First-principles data

Q: What does r2SCAN+rVV10 give for a surface Ti atom (bonded to H and 5 N; 0.1 Å below the adsorbate-free surface's top heavy atom) beside intact adsorbed AlHMe2 on bare TiN(100) (coverage 0.86 per nm²)?
A: The bond distance R(Ti–H) is 1.95 Å, the shortest Ti–N bond length is 2.05 Å and the length of the longest titanium–nitrogen bond is 2.22 Å.

Task: estimate the r2SCAN+rVV10 result for a surface Ti atom (bonded to H and 10 Ti, and to O and C of the adsorbate; 0.1 Å above the adsorbate-free surface's top heavy atom) beside reacted acetylacetone (enol) (split into C5H7O (on Ti), O (on Ti) and H (on Ti)) on uncovered (0001) face of titanium (adsorbed at a surface density of 0.84 × 10¹⁴ per cm²) (remark: other products may be lower).
Answer: bond distance R(Ti–H) 2.15 Å, shortest Ti–Ti bond 2.77 Å, longest Ti–Ti bond length 3.80 Å, Ti(surface)-O(adsorbate) bond distance 2.08 Å and Ti(surface)-C(adsorbate) bond distance 2.14 Å